monoclinic CMo$_{3}$NTa in Cm, No. 8, (001)-plane biaxial strain: +0.75%
functional: DFT (r2SCAN)
density of states within about 0.2 eV of the Fermi energy: 0.534 states/eV per atom
E$_{strain}$: 1.925 meV per atom
avg. in-plane stress (+ = tension): 3.154 GPa

cubic CuZr in Pm-3m, No. 221, (111)-plane biaxial strain: -1%
functional: DFT-PBE
density of states within about 0.2 eV of the Fermi energy: 1.395 states/eV per atom
⟨v$_{F}$⟩: 2.935 10⁵ m/s
E$_{strain}$: 2.009 meV per atom
avg. in-plane stress (+ = tension): -1.779 GPa

trigonal As$_{2}$Ga$_{3}$N in P3m1, No. 156
functional: DFT (LDA)
density of states within about 0.2 eV of the Fermi energy: 0.094 states/eV per atom
G$_{VRH}$: 41.28 GPa
VRH-averaged elastic modulus E: 107.4 GPa
C$_{11}$: 138.5 GPa
C$_{12}$: 67.53 GPa
C$_{13}$: 51.23 GPa

hexagonal P$_{4}$STi$_{2}$ in P-6m2, No. 187
functional: LAK
density of states within about 0.2 eV of the Fermi energy: 0.596 states/eV per atom

cubic Laves phase Zn$_{2}$Zr, external pressure of 5 GPa
functional: DFT (LDA)
density of states within about 0.2 eV of the Fermi energy: 1.196 states/eV per atom

Lu2VCrO6 in P4/mmm
functional: DFT-PBEsol
density of states within about 0.2 eV of the Fermi energy: 0.347 states/eV per atom
spin polarization near the Fermi level: 29.60 %
largest on-site spin moment: 2.413 μ_B

Pt2Bi in P4/nmm, +1% biaxial strain in the (100) plane, other dimensions held
functional: r2SCAN+rVV10
density of states within about 0.2 eV of the Fermi energy: 0.466 states/eV per atom

tetragonal CaO$_{6}$Ru$_{2}$Sr in I-42m, No. 121
functional: DFT-PBE
density of states within about 0.2 eV of the Fermi energy: 0.461 states/eV per atom
spin polarization near the Fermi level: -45.56 %
largest on-site spin moment: 1.333 μ_B